Computed values

Within r2SCAN+rVV10, Cs₃CaSn₂Br₉(100) (Ima2) (another termination) is found to have a surface formation energy of 0.2 J/m^2. Sc₃Zr₄CuSi₅AsS₅ (Cmcm) was studied in r2SCAN, where its formation enthalpy equals -1.3 eV atom⁻¹. MoCoGe (F-43m) was studied in r2SCAN, where its largest local moment equals 0.54 Bohr magnetons, its saturation magnetisation μ_0M_s equals 0.26 T, its abs((N_↑ − N_↓)/(N_↑ + N_↓)) at E_F equals 95 % and its energy of the lowest non-ferromagnetic order relative to the ferromagnetic state equals 26 meV per magnetic atom. Within r2SCAN, Lu₂Mo₃O₁₂ (P-42₁m) is found to have a mass per unit volume of 5.00 g/cm3, a formation energy ΔE_cp relative to the most competing phases of 13 meV atom⁻¹ and a cohesive energy E_c of 6.20 eV atom⁻¹. Nb₃Mo₁₁P₇S₁₄ (P321) was studied in r2SCAN+rVV10, where its mass per unit volume equals 5.47 g/cm3, its formation energy ΔE_cp relative to the most competing phases equals 39 meV atom⁻¹, its cohesive energy E_c equals 5.33 eV atom⁻¹ and its N(E_F) equals 0.15 per eV per atom. Within r2SCAN, HfFeAl (Cmcm) is found to have a formation enthalpy of -0.4 eV atom⁻¹. Ac₆PtI₁₀(001) (P-1) was studied in r2SCAN (remark: on (001), next to Ac), where its r2SCAN activation energy for H₂ dissociation from the gas phase equals 0.32 eV, its E_a(H₂* dissociation, r2SCAN) equals 0.37 eV and its E_TS(H₂ dissociation, r²SCAN) equals 0.32 eV. Within r2SCAN+rVV10, CsSr₆N₁₂ (I4/mmm) is found to have a mass per unit volume of 4.17 g/cm3, a formation energy ΔE_cp relative to the most competing phases of 38 meV atom⁻¹, a cohesive energy E_c of 4.34 eV atom⁻¹ and a N(E_F) of 0.20 per eV per atom. Within HSEsol, Sn₂Ge₇Si₂ (P4₂/ncm) is found to have a calculated minimum vertical gap between the valence and conduction bands of 1.06 eV, a mass per unit volume of 5.04 g/cm3 and a formation energy ΔE_cp relative to the most competing phases of 46 meV atom⁻¹. Within HSE06, pyrochlore La2Hf2O7 (Fd-3m) is found to have a calculated minimum vertical gap between the valence and conduction bands of 5.96 eV, a mass per unit volume of 7.95 g/cm3 and a formation energy ΔE_cp relative to the most competing phases of -66 meV atom⁻¹. Experimentally, La2Hf2O7 (Fd-3m) has a density of 7.84 g/cm³ (pyrochlore). Within r2SCAN+rVV10, YbZrS₃ (R-3) is found to have a formation enthalpy of -2.1 eV atom⁻¹. chalcopyrite ZnGeAs₂ was studied in r2SCAN+rVV10, where its formation enthalpy equals -0.2 eV atom⁻¹. Experiment gives it a formation enthalpy of -73.2 kJ/mol. Y₇Co₈O₂₄ (Cm) was studied in r2SCAN, where its largest local moment equals 2.62 Bohr magnetons, its saturation magnetisation μ_0M_s equals 0.03 T and its energy of the lowest non-ferromagnetic order relative to the ferromagnetic state equals -56 meV per magnetic atom. In₂SeS₂ (Pbcn) was studied in a learned potential, on slabs that it relaxed and DFT didn't, where its ⟨γ⟩_Wulff (MLIP-relaxed slabs, not DFT-relaxed) equals 0.49 J/m^2, its fractional contribution of the dominant facet family to the Wulff surface area, using MLFF-relaxed rather than DFT-relaxed slabs equals 64 %, its flatness of the Wulff polyhedron based on surface slabs relaxed only with a machine-learned force field equals 1.24, its equilibrium crystal shape (ECS) elongation from MLFF-relaxed slabs without DFT relaxation equals 1.05 and its equilibrium morphology sphericity (slabs optimised by ML potential, not by DFT) equals 0.93. Within r2SCAN, Cs6Ga13Ge13As8 (F-43m) (element: As) is found to have an average As 3d5/2 screening shift of 0.03 eV. Within r2SCAN, EuAg₈Hg₁₅Ga₈S₃₂ (P-4) (remark: the magnetic order is undecided) is found to have a largest local moment of 6.68 Bohr magnetons, a saturation magnetisation μ_0M_s of 0.05 T and an energy of the lowest non-ferromagnetic order relative to the ferromagnetic state of -1 meV per magnetic atom.